{"formula": "amorphous InGaZnO_x (In/Ga/Zn molar ratio 5/1/6)", "case": "H atom (of a hydroxyl; nearest O at 0.970 and 2.22 Å; its O has Zn at 2.05 Å (which has 4 O), In at 2.37 Å (5 O), In at 2.41 Å (6 O)) at interstitial H (charge -1; as a hydroxyl; nearest metals Zn at 2.4 Å, Zn at 2.5 Å, In at 2.6 Å, In at 2.6 Å and In at 3.1 Å)", "xc": "LAK on r2SCAN geometries", "remark": "such values missed their lab check, which had only other elements; a learned potential made the glass; it may ionize in a larger cell; metals trap two of the electrons, and in HSE06 such forms are almost never as stable as charge +1; includes a lasting rearrangement of the glass", "²H C_Q [MHz]": 0.291, "EFG tensor asymmetry": 0.04}